Simulation summary

With DFT (r2SCAN), we obtain for Ba2In3Ga4Al (P-4m2) an interband ε2 (3 eV) of 15 and an interband ε2 (5 eV) of 4.8. With DFT (r2SCAN), we obtain for Ta3V (Cmcm) a formation energy of 0.02 eV per atom. Calculations on Fe₂NaO₃ (P2₁/m, monoclinic) with r²SCAN+U yield a formation energy of -1.66 eV per atom. With r²SCAN+U, we obtain for Y3FeO6 (Cmc21) a formation energy of -3.40 eV per atom.